Computed values

Ta2NbSi2 (100) (#127), 6.7 Å thick by LDA => DOS within ~0.2 eV of EF 0.944 states/eV per atom